| Compound | Symmetry | System | Functional | Remark | Result |
|---|---|---|---|---|---|
| ScAgSe2 | R3m | +1.5% uniaxial strain along [0001] | DFT-PBEsol | - | strain energy 1.549 meV per atom; applied uniaxial stress (σ > 0 for tension) 1.455 GPa |
| AgGeInSe₄ | I-4, no. 82 | +1.5% uniaxial strain along [001] | r2SCAN+D3(BJ) | - | strain energy 0.519 meV per atom; applied uniaxial stress (σ > 0 for tension) 0.435 GPa |
| wurtzite ZnTe | P63mc | +1.5% uniaxial strain along [11-20], other dimensions held | DFT (r2SCAN) | - | strain energy 1.585 meV per atom; applied uniaxial stress (σ > 0 for tension) 1.258 GPa |
| SeTi₂ | P6₃/mmc, no. 194 | -3.6% biaxial strain in the (0001) plane | SevenNet-l3i5 (machine-learned potential) | - | strain energy 23.83 meV per atom; mean in-plane normal stress in the tension-positive convention -6.140 GPa |
| Cu2ZnSnSe4 | I-42m | -1% biaxial strain in the (110) plane | PET-OMAD-S (machine-learned potential) | - | strain energy 1.473 meV per atom; mean in-plane normal stress in the tension-positive convention -1.070 GPa |
| 33R-silicon carbide | - | +3% biaxial strain in the (0001) plane, other dimensions held | DFT (r2SCAN) | - | strain energy 34.21 meV per atom; mean in-plane normal stress in the tension-positive convention 16.54 GPa |
| NaCl-type barium monoxide | - | +2.4% uniaxial strain along [001] | DFT-PBEsol | - | strain energy 3.652 meV per atom; applied uniaxial stress (σ > 0 for tension) 2.262 GPa |
| FrCsAt2 | P4/mmm | +1.6% biaxial strain in the (001) plane, other dimensions held | r2SCAN+rVV10+SOC | - | strain energy 2.443 meV per atom; mean in-plane normal stress in the tension-positive convention 0.458 GPa |
| ordered Mo₀.₂₅W₀.₇₅O₃ | Pm, no. 6 | +1.6% biaxial strain in the (001) plane | DFT-PBEsol | - | strain energy 6.566 meV per atom; mean in-plane normal stress in the tension-positive convention 4.619 GPa |
| 1T-germanium diiodide | - | +1.5% biaxial strain in the (0001) plane, other dimensions held | r2SCAN+rVV10 | - | strain energy 2.765 meV per atom; mean in-plane normal stress in the tension-positive convention 0.801 GPa |
| Cr₄Ru | I4/m, no. 87 | +2% biaxial strain in the (001) plane, other dimensions held | PET-OMAD-S (machine-learned potential) | - | strain energy 16.61 meV per atom; mean in-plane normal stress in the tension-positive convention 10.93 GPa |
| Cs3TlF4 | R3m | +2% biaxial strain in the (0001) plane | optB88-vdW | - | strain energy 1.939 meV per atom; mean in-plane normal stress in the tension-positive convention 0.625 GPa |
| Al₂Cs₂P₂S | C2/m, no. 12 | +2% biaxial strain in the (001) plane, other dimensions held | PBEsol+D3(BJ) | - | strain energy 5.899 meV per atom; mean in-plane normal stress in the tension-positive convention 1.776 GPa |
| alpha-gallium(III) nitride | - | +1.2% uniaxial strain along [11-20] | rMS-RPBEl | - | strain energy 1.114 meV per atom; applied uniaxial stress (σ > 0 for tension) 2.946 GPa |
| hexagonal diamond silicon | P6₃/mmc, no. 194 | +2% biaxial strain in the (11-20) plane, other dimensions held | DFT-PBEsol | - | strain energy 11.36 meV per atom; mean in-plane normal stress in the tension-positive convention 4.357 GPa |
| ordered InAs₀.₂₅Sb₀.₇₅ | Pmm2, no. 25 | +1% biaxial strain in the (001) plane | DFT-PBEsol | - | strain energy 1.140 meV per atom; mean in-plane normal stress in the tension-positive convention 0.522 GPa |
| Ta₅V | P4/mmm, no. 123 | -3% uniaxial strain along [110] | PET-OMat-S (machine-learned potential) | - | strain energy 4.868 meV per atom; applied uniaxial stress (σ > 0 for tension) -3.038 GPa |
| CrV₇ | I4/mmm, no. 139 | +3% biaxial strain in the (001) plane, other dimensions held | PET-MAD-S 1.6 (machine-learned potential) | - | strain energy 23.58 meV per atom; mean in-plane normal stress in the tension-positive convention 9.426 GPa |
| Zn5NiO6 | C2/m | +4.5% shear strain between [100] and [010] | rigid-ion Morse (force field) | - | strain energy 6.663 meV per atom; shearing stress (τ) 5.226 GPa |
| Br₃CaIK₂ | Cm, no. 8 | +1% uniaxial strain along [010] | MACE-MPA-0 (machine-learned potential) | - | strain energy 0.299 meV per atom; applied uniaxial stress (σ > 0 for tension) 0.258 GPa |
| tau-manganese aluminum | - | +1% uniaxial strain along [100] | HISS | doubtful | strain energy 0.916 meV per atom; applied uniaxial stress (σ > 0 for tension) 1.645 GPa |
| CdP2 | Pna21 | -1.5% uniaxial strain along [010], other dimensions held | PET-OMat-S+D3(BJ) (machine-learned potential) | - | strain energy 1.343 meV per atom; applied uniaxial stress (σ > 0 for tension) -1.267 GPa |
| Si2CSn | Fmm2 | +3.6% biaxial strain in the (001) plane | DFT-PBEsol | - | strain energy 27.16 meV per atom; mean in-plane normal stress in the tension-positive convention 6.321 GPa |
| Si3CGe2 | I-4m2 | -1.2% uniaxial strain along [110] | PET-OMAD-S (machine-learned potential) | - | strain energy 0.834 meV per atom; applied uniaxial stress (σ > 0 for tension) -1.306 GPa |
| HP3-silicon disulfide | - | +2.25% uniaxial strain along [110] | DFT (r2SCAN) | - | strain energy 0.960 meV per atom; applied uniaxial stress (σ > 0 for tension) 0.679 GPa |
| Fe₄HfSi₃ | P4/mmm, no. 123 | -3% biaxial strain in the (001) plane | DFT-PBEsol | - | strain energy 28.22 meV per atom; mean in-plane normal stress in the tension-positive convention -12.74 GPa |
| rocksalt magnesium telluride | - | +1% biaxial strain in the (001) plane | DFT (LDA) | - | strain energy 1.568 meV per atom; mean in-plane normal stress in the tension-positive convention 1.126 GPa |
| CuHfPdPt | I-4m2, no. 119 | +2.4% biaxial strain in the (001) plane | AM05 | doubtful | strain energy 13.29 meV per atom |
| GeSiO4 | Cmmm | -0.8% biaxial strain in the (010) plane | WC | - | strain energy 2.980 meV per atom; mean in-plane normal stress in the tension-positive convention -6.596 GPa |
| ScGaAl2N4 | Cm | -2% uniaxial strain along [001] | DFT (r2SCAN) | - | strain energy 3.347 meV per atom; applied uniaxial stress (σ > 0 for tension) -4.466 GPa |
| GaAl3N4 | P-43m | +1.5% biaxial strain in the (111) plane | PET-OMAD-S+D3(BJ) (machine-learned potential) | - | strain energy 6.675 meV per atom; mean in-plane normal stress in the tension-positive convention 6.602 GPa |
| CuSr | R-3m, no. 166 | -2% uniaxial strain along [0001] | SevenNet-l3i5 (machine-learned potential) | - | strain energy 1.048 meV per atom; applied uniaxial stress (σ > 0 for tension) -0.529 GPa |